Formula  Space group  Method  Result
Ca2AgAl4Si3  P-4m2  r2SCAN  unscreened plasma energy of free electrons 4.61 eV; least unscreened plasma energy over polarisations 1.78 eV; lowest plasmon 14.06 eV; sunlight absorbed by an opaque piece 39 %; daylight through a 10 nm film 21 %; width of hyperbolic range 0.71 eV
ScAg2Zn6  Immm  r2SCAN  unscreened plasma energy of free electrons 5.23 eV; least unscreened plasma energy over polarisations 4.89 eV; lowest plasmon 11.39 eV; plasmonic quality −ε1/ε2 at 633 nm 0.48; sunlight absorbed by an opaque piece 30 %; daylight through a 10 nm film 21 %
MgRuSb  Pnma  r2SCAN  unscreened plasma energy of free electrons 3.04 eV; least unscreened plasma energy over polarisations 2.32 eV; lowest plasmon 17.30 eV; sunlight absorbed by an opaque piece 50 %; daylight through a 10 nm film 26 %; width of hyperbolic range 0.00 eV
HfRhGe  P-62m  r2SCAN  unscreened plasma energy of free electrons 2.84 eV; least unscreened plasma energy over polarisations 2.32 eV; lowest plasmon 19.14 eV; sunlight absorbed by an opaque piece 49 %; daylight through a 10 nm film 24 %; width of hyperbolic range 0.00 eV
SrPd2As2  I4/mmm  r2SCAN  unscreened plasma energy of free electrons 4.59 eV; least unscreened plasma energy over polarisations 2.94 eV; lowest plasmon 11.23 eV; plasmonic quality −ε1/ε2 at 633 nm 0.37; sunlight absorbed by an opaque piece 40 %; daylight through a 10 nm film 43 %
Sr2Cu4AuAs3  P-4m2  r2SCAN  unscreened plasma energy of free electrons 3.60 eV; least unscreened plasma energy over polarisations 1.68 eV; lowest plasmon 13.79 eV; sunlight absorbed by an opaque piece 51 %; daylight through a 10 nm film 39 %; width of hyperbolic range 0.17 eV
HfRhSn  F-43m  r2SCAN  unscreened plasma energy of free electrons 3.86 eV; lowest plasmon 1.18 eV; width of clear window above plasmon 0.00 eV; sunlight absorbed by an opaque piece 56 %; daylight through a 10 nm film 29 %; mean interband ε2 from 800 to 2500 nm 6.3
ordered SrIn1.5Ga0.5  Cm  r2SCAN  unscreened plasma energy of free electrons 2.81 eV; least unscreened plasma energy over polarisations 2.33 eV; lowest plasmon 11.24 eV; sunlight absorbed by an opaque piece 42 %; daylight through a 10 nm film 13 %; width of hyperbolic range 0.00 eV